According to r²SCAN ΔSCF on r²SCAN+rVV10 geometries, an N atom (in C10H28N5Ta; bonded to 2 C and Ta; N-C 1.32 to 1.47 Å, N-Ta 2.23 Å) of reacted Ta(NMe2)5 (split into C10H28N5Ta (on Ir and O) and 2 × H (on Ir)) on 0.25 ML O(fcc)/Ir(111)-(2×2) (surface coverage 0.98 nm⁻²) (remark: not checked against measurements; other products may be lower) has a core-level N 1s binding-energy shift (relative to N bonded to 2 C and Ta in gaseous Ta(NMe2)5, a mean over 5 such atoms, after adding the adsorbate-free surface's work function) of 0.32 eV, an initial-state part of the N 1s shift (relative to N bonded to 2 C and Ta in gaseous Ta(NMe2)5, a mean over 5 such atoms, after adding the adsorbate-free surface's work function) of 2.55 eV and a final-state (screening) part of the N 1s shift (relative to N bonded to 2 C and Ta in gaseous Ta(NMe2)5, a mean over 5 such atoms, after adding the adsorbate-free surface's work function) of -2.23 eV.
According to PBE0-D3(BJ)//ωB97X-D3(BJ), the gas-phase dissociative electron attachment e⁻ + WCl5(NMe3) → WCl5⁻ + NMe3 (remark: not checked against measurements) has a thermochemical threshold at 0 K of -2.26 eV.
According to LAK on r²SCAN geometries, an In atom (bonded to 5 O; 3.70 Å from the defect) at an O vacancy (charge 0; the missing O was bonded to 2 In, 1 Ga and 1 Zn; nearest metals Zn at 1.5 Å, Ga at 1.6 Å, In at 2.7 Å, In at 2.7 Å and Zn at 3.2 Å) in amorphous In-Ga-Zn oxide (In:Ga:Zn = 2:1:2) (remark: such values missed their lab check, which had only other elements; a learned potential made the glass) has an indium-115 quadrupolar coupling C_Q of 201 MHz.
At the HSE06-D3(BJ)//r²SCAN+rVV10 level, the reaction B-N-H* + AlMe3 → B-N-AlMe2* + CH4 (next cycle's ligand exchange; following N-H* + BCl3 → N-BCl2* + HCl and then N-BCl2* + NH3 → N-BCl(NH2)* + HCl and then N-BCl(NH2)* + NH3 → N-B(NH2)2* + HCl; the grafted B is bonded to one NH of the surface) on β-Si3N4(0001) functionalized with 6.0 NH2 and 6.0 NH per square nanometer (simulation cell of area 1.50 nm²) shows an E_LUMO of the reacted slab vs. vacuum (any gas-phase product removed) of -0.98 eV.
According to LAK on r²SCAN geometries, an In atom (bonded to 6 O at 2.14 to 2.29 Å) in amorphous oxide with a metal composition of In:Ga:Zn = 5:1:3 (pristine structure from quench run 6) (remark: such values missed their lab check, which had only other elements; a learned potential made the glass) has an indium-115 quadrupolar coupling C_Q of -137 MHz.
According to HSE06 on r²SCAN+rVV10 geometries, an AbC BcA-stacked parallel MgBr2-on-HfSe2 heterobilayer (sites labeled bottom to top, uppercase for anions and lowercase for cations, strained to the same lattice parameter) (remark: not checked against measurements) has a calculated energy band gap of 1.38 eV.
At the B3LYP-D4/C-PCM level, Sn–O bond cleavage in Sn(OH)F2-OSn(OH)3 (a cluster model of SnO2) by HF2⁻ in aqueous solution (3 added explicit waters, c(etchant) = 1 mol/L, via initial addition of the new group to the metal) (remark: this method missed its lab check; the metal has fewer neighbors than in many solids, so may react far more easily than its film; the metal may hold too few waters; ωB97M-V's barriers on metals are below measured ones; forms with a further bridge, which can be much lower, were left out) shows a G(top) − G(bottom) at 25 °C for the two points that set the ωB97M-V barrier of 84.7 kJ mol⁻¹.
According to ωB97M-V/SMD//B3LYP-D4, the second transition state for Si–O bond cleavage by aqueous F⁻ in the SiO2 cluster model SiF3-OSi(OH)3 (2 further explicit waters, etchant at 1 mol/L, associative path; at this point: Si-O forms) has a Wiberg index of the scissile Si–O bond to the leaving group of 0.65, an IAO partial charge of the central Si of 2.03 e, a net atomic charge of the leaving O from IAO population analysis of -1.03 e and a Wiberg bond index (WBI) for the incipient Si–O bond of 0.07.
According to r²SCAN on r²SCAN+rVV10 geometries, a surface Si atom (bonded to 2 Si and 3 Ti, and to C of the adsorbate; 0.1 Å below the adsorbate-free surface's top heavy atom) beside intact adsorbed CH2 on bare C54-TiSi2(001) (coverage 0.64 per nm²) (remark: the thin slab distorts; the surface is metastable, as it has a lower form) has a Bader charge on Si in the ground state of 0.18 e and a Bader charge on core-ionised Si, counting the hole's positive charge of -0.57 e.
At the r²SCAN on PBEsol geometries level, randomly distributed substitutional Co on Al sites in Al [Fm-3m, no. 225] (12.0 defects per 100 lattice sites, initialized ferromagnetically) (remark: this functional tends to overestimate metals' moments) shows a DOS at EF of 0.40 states/(eV atom).
According to r²SCAN+rVV10, the reaction GeH4(g) → GeH3* + H* (dissociative adsorption; GeH3 goes to the In atom and H to the P atom) at the two atoms of one dimer (bare In and bare P) on clean InP(001)-2×4 reconstruction with mixed dimers (simulation cell of area 2.77 nm²) has an equilibrium length of the product's newly created Ge-In bond of 2.60 Å and an equilibrium length of the product's newly created H-P bond of 1.42 Å.
According to DFT (r2SCAN), Sn diffusion along the (11-21)[1-100] symmetric tilt grain boundary in hcp Ru (remark: this method missed its lab check) has a ΔE_seg (reference: most stable solute site in bulk Ru, negative = segregation favored) of -0.53 eV.
At the rev-vdW-DF2 level, SiHCl3* → SiHCl2* + Cl* on tetragonal WSi2(112), Si-terminated, 4.0 N(CH3)2 nm⁻² precoverage (A = 1.24 nm²) (remark: not checked against measurements) shows a surface reaction energy ΔE, each adsorbate in its own cell of -0.68 eV.
According to ωB97X-D3(BJ), the gas-phase reaction Rh(EtCp)(CO)2 + OH ⟶ Rh(cyclo[C(CHCH3)CHCHCHCH])(CO)2 + H2O, an abstraction has a d(C-H) for the reacting bond of reactant 1 of 1.10 Å, a C-H Mayer BO (reacting bond, reactant 1) of 0.94, a first reactant's Hirshfeld charge on rhodium of 0.21 e and a Hirshfeld charge q(C) at the first reactant's reaction site of -0.07 e.
According to HSE06 on r²SCAN geometries, an O atom (bonded to 3 Ga; 3.01 Å from the defect) at an O vacancy (charge 0; the missing O was bonded to 2 Ga and 1 Zn; nearest metals Ga at 1.5 Å, Ga at 1.5 Å, Zn at 2.3 Å, Ga at 2.9 Å and Ga at 3.3 Å) in amorphous ternary oxide containing gallium and zinc in a mole ratio of 2 to 1 (remark: such values missed their lab check; a learned potential made the glass) has a ¹⁷O C_Q of 5.96 MHz.
At the HSE06-D3//r²SCAN+rVV10 level, HBr on fluorinated anatase TiO2(001) exposing 4.7 terminal F per 100 Å² (non-dissociative adsorption, θ = 0.78 nm⁻²) (remark: not checked against measurements; the real surface's reconstruction is left out) shows an adsorption energy, defined as E(adsorbate/surface) − E(surface) − E(free adsorbate) of -0.30 eV.
At the r²SCAN+rVV10//rev-vdW-DF2 level, MoOCl3 on Mo(110) with 14.3 preadsorbed Al atoms per nm² (A = 1.12 nm²) (remark: the same calculation in rev-vdW-DF2 missed its lab check on clean surfaces; it may split as it lands) shows an energy of adsorption (negative = exothermic) of -3.86 eV.
According to rev-vdW-DF2, the reaction Rh(acac)(cod)* → Rh(cyclo[CH2CH2CHCHCH2CHCHCH])(acac)* + H* on Rh(211) precovered with 5.6 Al per nm² (1.78 nm² cell, acac: acetylacetonate, cod: 1,5-cyclooctadiene) (remark: this method missed its lab check on clean surfaces' barriers; the clean surface was searched harder than the layer; it binds differently on the clean surface) has a ΔΔE_TS (covered − clean, each vs. gas phase) of 1.14 eV.
At the hybrid DFT (HSE06) level, Se_As in Ga7AlAs8 [F-43m, no. 216] (ordered alloy, 16e site, 1 Al + 3 Ga neighbours at a mean 2.45 Å) (remark: a further charge may be stable; this method missed its lab check) shows a most positive stable charge state of 1 e and a lowest stable charge state q of 0.00 e.
At the hybrid DFT (HSE06) level, La on Hf's site next to Si on Hf's site in monoclinic HfO2 [P21/c] (charge 0, spin 1/2, about C1 symmetry, nucleus: Hf with 7 O at 2.04 to 2.23 Å, 2.17 Å from the atom with the most spin) (remark: a lower, rearranged state exists; the isotropic part lacks core polarization) shows an isotropic hyperfine coupling constant of ¹⁷⁷Hf of -10.1 MHz and a ¹⁷⁷Hf dipolar HFC A_dip (A∥ = A_iso + 2A_dip) of -0.52 MHz.
According to RPBE//rev-vdW-DF2, the elementary step CoH(PF3)4* → CoH(PF3)3* + PF3* on CoSi(100) (Co/Si termination) precovered with 3.8 I per nm² (A = 1.56 nm²) (remark: the search may have missed a lower arrangement of the layer; the clean surface's value is doubtful) has a ΔΔE_TS (covered − clean, each vs. gas phase) of 1.46 eV.
At the HSE06 (partly with r²SCAN force constants) + T-matrix and Boltzmann transport level, interstitial Fe in wurtzite GaN [P63mc] (charge +3, 5 unpaired electrons, no free-carrier scattering, averaged over directions) (remark: the same calculation in r2SCAN missed its lab check on dopants that give free carriers; the defect's scattering is probably a little low; leaves out scattering by the defect's spin or reorientation) shows a defect concentration at which κ_latt(300 K) is 10% below its defect-free value of 3.4e+18 cm^-3 and a defect concentration at which κ_latt(300 K) is 50% below its defect-free value of 5.4e+19 cm^-3.
According to hybrid DFT (HSE06), N-vacancy defect near the interface between Al2SiO5 and GaN(0001) (1.5 Å into the GaN from interface 1 (Ga-face (0001) GaN against Al2SiO5), site bonded to 4 Ga) (remark: one site in one model; the defect moves or rebonds away from this site; includes a wider rearrangement of the stack; not converged with the cell's size; this method missed its lab check) has an effective correlation energy U (negative for negative-U behavior), charge state +2 of -0.60 eV and an effective correlation energy U (negative for negative-U behavior), charge state +1 of 1.36 eV.
At the hybrid DFT (HSE06) level, the (Cu_i + C_O) complex in α-quartz SiO2 (spin state with total moment 2 μB for defect charge +1 and 1 μB for defect charge 0) (remark: the spin is unsure) shows a trap level Et − Ev (0/+) of 3.15 eV and a trap depth Ec − Et (0/+) of 4.68 eV.
At the hybrid DFT (HSE06) level, interstitial H in amorphous In-W oxide (In:W = 14:1) (156-atom sample no. 3, Fermi level at the conduction band minimum, against ½H2) (remark: a learned potential made the glass; not checked against measurements) shows a formation energy at the most stable site in charge state +1 of -1.55 eV and an E_form at the most stable site (q = -1, hydride only for q = -1) of 0.97 eV.
At the r²SCAN on PBEsol geometries level, randomly distributed substitutional Ga on Al sites in Al3Sc [Pm-3m, no. 221] (concentration 8% on the aluminum sublattice, 5.8 per 100 sites overall) shows a rough proportion of the projected density of states (PDOS) at the Fermi energy due to scandium of 69 %, a rough proportion of the projected density of states (PDOS) at the Fermi energy due to aluminum of 24 % and a rough proportion of the projected density of states (PDOS) at the Fermi energy due to gallium of 7 %.
According to DFT (r2SCAN), V on Zr's site at the coherent twin boundary through the cations on (111) in ZrN [Fm-3m] has a μ(V) at the nearest site to the fault plane of 1.36 μ_B and a magnetic moment of V far from the fault of 2.01 μ_B.
According to DD-PBE0 on HSE06 geometries, the (V_O + Hf_La) complex in hexagonal La2O3 [P-3m1, no. 164] (charge -3, spin 1, on the O site with 4 La at a mean 2.39 Å, about Cs symmetry, nucleus: La with 7 O at 2.36 to 2.79 Å, 3.69 Å from the atom with the most spin) (remark: hardly checked against measurements for such a metal; the ground state is unsure; the orbital term is left out, and may be large; the isotropic part lacks core polarization) has an isotropic part of the ¹³⁹La hyperfine tensor of 80.1 MHz and a ¹³⁹La dipolar hyperfine term A_dip (A∥ = A_iso + 2A_dip) of 9.65 MHz.
According to DFT (r2SCAN), the (S_C + B_Si) complex in 4H-SiC [P63mc, no. 186] (energetically preferred configuration in each charge state) (remark: not checked against measurements) has an Ω_rel at q = 0 of 3.3 Å3, a rate of change of formation energy with (001) in-plane biaxial tensile strain at charge 0 of -60 meV/%, a strain sensitivity of the defect formation energy under [100] uniaxial tensile stress, signed minimum over orientations (q = 0) of -28 meV/% and a strain derivative of the defect formation energy for uniaxial stress along [100] (tensile strain positive), charge state 0, maximum over defect orientations of -17 meV/%.
At the ωB97M-V//r²SCAN+rVV10 level, the etch step (*Br)(*SH)2ZnBr → the surface without it + ZnBr2(g) (ZnBr2 leaving; once the site has reacted with 2 HBr) on bare zinc-blende ZnS(110) (cell area 1.22 nm²) (remark: not checked against measurements) shows a reaction energy to the separated products of 1.16 eV.
At the PBEsol on r²SCAN geometries level, Cr migration by the vacancy mechanism in MoSi2 [I4/mmm] (on Mo's site, paired with a vacancy of Mo) (remark: not checked against measurements; may not be converged with the cell's size) shows an impurity–vacancy binding energy (positive if attractive) of 0.05 eV.
According to hybrid DFT (HSE06), Li_Ga in monoclinic Ga2O3 (charge -1, spin 1/2, on the Ga site with 4 O at a mean 1.84 Å, about Cs symmetry, nucleus: Ga with 6 O at 1.93 to 2.10 Å, 2.01 Å from the atom with the most spin, mean of 2 alike) has a ⁶⁹Ga quadrupolar coupling constant CQ of 13.0 MHz, a η_EFG of 0.30, a N↑ − N↓ in the atom's Voronoi cell of -0.007 electrons, an atomic s spin population ρs (PAW sphere) of -0.004 electrons and a local p-channel spin population (PAW-sphere projection) of -0.007 electrons.